| Crystal | Symmetry | System | Functional | Remark | Result |
|---|---|---|---|---|---|
| interstitial H in amorphous In-Sn oxide (In:Sn = 5:1) | - | mean over samples, Fermi level at the conduction band minimum, against ½H2 | HISS | a learned potential made the glass; not checked against measurements | formation energy of the energetically most favourable site, charge +1 -1.48 eV; minimum formation energy across sites in the -1 charge state, excluding non-hydride configurations at -1 0.68 eV |
| the reaction TaI5* → TaI4* + I* on Si-terminated TaSi2(10-12) precovered with 13.8 H per nm² | - | 1.53 nm² cell | harmonic transition-state theory on r²SCAN+rVV10//rev-vdW-DF2 | the same calculation in rev-vdW-DF2 missed its lab check on clean surfaces' barriers; the surface itself rearranges; the layer rearranges into a higher form than its reference, and a lower one may exist; may be too fast, as any rise to the separated fragments isn't counted | log10 k_f(200 °C) in s⁻¹ 3.0; log10 k_f(300 °C) in s⁻¹ 4.5; log10 k_f(400 °C) in s⁻¹ 5.6; log10 of the probability of reaction per impinging gas molecule at 300 °C, provided the layer does not block it -2.0 |
| the reaction Rh(CH2CHCH2)3* + H* → Rh(CH2CHCH2)2* + CH3CHCH2* on Rh(100) | - | - | harmonic transition-state theory on rev-vdW-DF2 | this method missed its lab check on barriers; the saddle is only one stage's, and another may be higher; the barrier may be far too high, as the path may not begin at the reactant's lowest pose; the path may not begin at the reactant's pose; DFT didn't follow the whole path; the saddle is mainly another motion than the bond's breaking | log10 of the backward rate constant in site⁻¹ s⁻¹ at 300 °C and unit coverages 0.3 |
| amorphous form of InGaZnO₄ | - | O atom (bonded to 1 In, 1 Ga and 2 Zn; 3.06 Å from the defect) at an O vacancy with one H 2.7 Å away (charge -1; as H on metal; the missing O was bonded to 1 In and 2 Zn; the metals nearest to the vacant site are Zn at 1.2 Å, Zn at 1.8 Å, In at 2.3 Å, Ga at 2.9 Å and Ga at 2.9 Å) | LAK on r²SCAN geometries | such values missed their lab check; a learned potential made the glass; metals trap two of the electrons, and in HSE06 such forms are almost never as stable as charge +1 | ¹⁷O quadrupolar coupling constant C_Q 1.48 MHz |
| parallel-stacked WSi₂N₄ bilayer on the sliding path from AbBcBbA BcCaCcB to AbBcBbA CaAbAaC stacking | - | anion sites in capitals, lowest plane first, at a biaxial strain of -2% | DFT (LDA) | not checked against measurements; the LDA lacks long-range dispersion | interlayer binding energy per unit area 9.14 meV Å⁻² |
| α-germanium | - | V_Ge–Bi_Ge complex, at the measured lattice, charge 0, spin 1/2, about Cs symmetry, nucleus: Bi with 3 Ge at 2.76 to 2.77 Å, part of the defect, 3.28 Å from the atom with the most spin | DFT-HSE06 | probably depends on the cell's size; sensitive to the k-mesh; rough, as it's sensitive to the k-mesh; the isotropic part lacks core polarization | ²⁰⁹Bi hyperfine tensor eigenvalue smallest in magnitude 45.9 MHz; bismuth-209 hyperfine principal value, middle by magnitude 57.1 MHz; largest-magnitude principal value of the ²⁰⁹Bi hyperfine tensor 99.5 MHz |
| gaseous WF6(NHMe2) | - | name: (dimethylamine)hexafluorotungsten | binary-encounter-Bethe (BEB) theory on G0W0 levels//ωB97X-D3(BJ) | not checked against measurements | total electron-impact ionization cross section at 15 eV 0.370 Å²; total electron-impact ionization cross section at 20 eV 3.47 Å²; total electron-impact ionization cross section at 30 eV 9.51 Å²; total electron-impact ionization cross section at 50 eV 15.8 Å²; total electron-impact ionization cross section at 70 eV 18.2 Å²; total electron-impact ionization cross section at 100 eV 19.1 Å² |
| CdSe (cadmium selenide) | F4̄3m, cubic | tensile axis ∥ [111], all other σ_ij = 0 | RPBE | - | true stress at 1% tensile strain 0.54 GPa; true stress at 2.5% tensile strain 1.34 GPa; true stress at 5% tensile strain 2.67 GPa; true stress at 7.5% tensile strain 3.87 GPa; true stress at 10% tensile strain 4.86 GPa; true stress at 12.5% tensile strain 5.36 GPa |
| cubic gallium arsenide | - | Ta_Ga, charge 0, spin 1, about Td symmetry, nucleus: Ga with 4 As at 2.45 to 2.46 Å, 4.04 Å from the atom with the most spin, mean of 12 alike | DFT-HSE06 | the isotropic part lacks core polarization | ⁶⁹Ga isotropic hyperfine coupling 76.4 MHz; ⁶⁹Ga anisotropic hyperfine parameter b (A∥ = a + 2b) 2.31 MHz |
| gaseous Nb(SH)4 | - | name: tetrakis(sulfanyl)niobium | binary-encounter-Bethe (BEB) theory on Hartree-Fock orbitals with an ωB97M-V threshold | not checked against measurements | total electron-impact ionization cross section at 8 eV 0.0102 Å²; total electron-impact ionization cross section at 10 eV 0.231 Å² |
| homogeneous gas reaction VCl₄ + SiCl₃ → VCl₃ + SiCl₄ (abstraction route) | - | - | collision theory for hard spheres 5 Å across | not checked against measurements; no saddle was found, and the real rate may be far lower | log10 k_∞ at 100 °C (upper limit, k_∞ in cm³ molecule⁻¹ s⁻¹) -9.6; log10 k_∞ at 200 °C (upper limit, k_∞ in cm³ molecule⁻¹ s⁻¹) -9.6; log10 k_∞ at 300 °C (upper limit, k_∞ in cm³ molecule⁻¹ s⁻¹) -9.5; log10 k_∞ at 400 °C (upper limit, k_∞ in cm³ molecule⁻¹ s⁻¹) -9.5 |
| M-phase (P21/c) Hf₀.₅Zr₀.₅O₂ (1̄11) film with 6 layers of metal ions and vacuum on both sides | - | layer-ordered Hf/Zr, no adsorbates, 2 Lu on Hf sites with 1 O vacancy per 44 Å² cell, dopants in the middle layers | one-shot HSE06 on r²SCAN+rVV10 orbitals and geometries | not checked against measurements | solution energy of Lu taking up bixbyite Lu₂O₃ and giving off monoclinic HfO₂ 0.658 eV per Lu |